DFT results

the aqueous cleavage of the Si-H bond of SiH3-H by F⁻ with NH4⁺ (associative reaction path, 1 M etchant as a preformed complex, 3 added explicit waters) was studied in LC-ωPBE-D3(BJ)/SMD//B3LYP-D4 (remark: this method missed its lab check), where its activation free energy at 25 °C (largest rise from the reactants or any earlier minimum) equals 92.1 kJ mol⁻¹ and its log10 of the reaction rate per bond in 1/s from the Eyring equation at 25 °C with the preassociated etchant complex at 1 M equals -3.3. the H3O⁺-assisted cleavage of the Si–N bond of SiF3-N(SiH3)2 (a Si3N4 model cluster) by H3PO4 in water (associative reaction path, 1 M etchant as a preformed complex, 3 added explicit waters) was studied in PBE0-D3(BJ)/SMD//B3LYP-D4 (remark: this method missed its lab check; ωB97M-V's Si-N barriers are far below those from measured etch rates), where its activation free energy at 25 °C (largest rise from the reactants or any earlier minimum) equals 44.9 kJ mol⁻¹ and its log10 of the reaction rate per bond in 1/s from the Eyring equation at 25 °C with the preassociated etchant complex at 1 M equals 4.9. the cleavage of the Nb–O bond by aqueous OH⁻ in the NbO(OH)2-ONbO(OH)2 cluster model of Nb2O5 (3 extra explicit H2O, [etchant] = 1 M, hydrolysis pathway) was studied in ωB97M-V/C-PCM//B3LYP-D4 (remark: this method missed its lab check; rough, as its top isn't a saddle; the metal has fewer neighbors than in many solids, so may react far more easily than its film; the metal may hold too few waters; ωB97M-V's barriers on metals are below measured ones; forms with a further bridge, which can be much lower, were left out), where its activation free energy at 25 °C (largest rise from the reactants or any earlier minimum) equals 26.5 kJ mol⁻¹ and its log10 of the per-bond transition state theory rate in s⁻¹ at 25 °C in 1 M etchant equals 8.2. Within ωB97M-V/SMD//B3LYP-D4, the aqueous cleavage of the Ge-Ge bond of GeH(GeH3)(OH)-GeH3 (a cluster model of germanium) by OH⁻ with N(CH3)4⁺ (3 further explicit waters, etchant at 1 mol/L, its parts already together, associative path) (remark: this method missed its lab check; ωB97M-V's barriers for Ge and SiGe are far above those from measured etch rates) is found to have an activation free energy at 25 °C (largest rise from the reactants or any earlier minimum) of 67.1 kJ mol⁻¹ and a log10 of the reaction rate per bond in 1/s from the Eyring equation at 25 °C with the preassociated etchant complex at 1 M of 1.0. Within PBE0-D3(BJ)/SMD//B3LYP-D4, the aqueous cleavage of the In-O bond of InF2(H2O)-OIn(OH)2(H2O) (a cluster model of In2O3) by HCl (3 further explicit waters, etchant at 1 mol/L, its parts already together, a path on which the metal first binds the new group) (remark: this method missed its lab check; the metal has fewer neighbors than in many solids, so may react far more easily than its film; the metal may hold too few waters; ωB97M-V's barriers on metals are below measured ones; forms with a further bridge, which can be much lower, were left out) is found to have an activation free energy at 25 °C (largest rise from the reactants or any earlier minimum) of 32.4 kJ mol⁻¹ and a log10 of the reaction rate per bond in 1/s from the Eyring equation at 25 °C with the preassociated etchant complex at 1 M of 7.1. Within r2SCAN-D4/SMD//B3LYP-D4, the aqueous cleavage of the Si-O bond of Si(CH=CH2)(CH3)2-OSiH3 (a cluster model of a silylated oxide or low-k film) by acid hydrolysis with H3O⁺ (with 3 extra water molecules treated explicitly, 1 mol L⁻¹ etchant, direct pathway involving no adduct) (remark: this method missed its lab check; probably too high, as the hydronium must stay beside the bond) is found to have an activation free energy at 25 °C (largest rise from the reactants or any earlier minimum) of 97.7 kJ mol⁻¹ and a log10 of the per-bond transition state theory rate in s⁻¹ at 25 °C in 1 M etchant of -4.3. the aqueous oxidation of the Si-As bond of SiH2(OH)-AsH2 (a cluster model of arsenic-doped silicon) by H2O2 with F⁻ (3 additional explicit water molecules, 1 M preassociated etchant, stepwise oxidation) was studied in PBE0-D3(BJ)/SMD//B3LYP-D4 (remark: this method missed its lab check), where its activation free energy at 25 °C (largest rise from the reactants or any earlier minimum) equals 65.5 kJ mol⁻¹ and its log10 of the reaction rate per bond in 1/s from the Eyring equation at 25 °C with the preassociated etchant complex at 1 M equals 1.3. the aqueous NbO(OH)2-ONbO(OH)2 + H2O2 reaction (Nb–O cleaved, etchant O–O bond preserved, Nb2O5 cluster model) (3 additional explicit waters, etchant concentration 1 mol/L, via initial coordination of the entering group to the metal) was studied in ωB97M-V/SMD//B3LYP-D4 (remark: this method missed its lab check; another path, with a much lower barrier, may be taken instead; rough, as its top isn't a saddle; the metal has fewer neighbors than in many solids, so may react far more easily than its film; the metal may hold too few waters; ωB97M-V's barriers on metals are below measured ones; forms with a further bridge, which can be much lower, were left out), where its activation free energy at 25 °C (largest rise from the reactants or any earlier minimum) equals 36.4 kJ mol⁻¹ and its log10 of the per-bond transition state theory rate in s⁻¹ at 25 °C in 1 M etchant equals 6.4.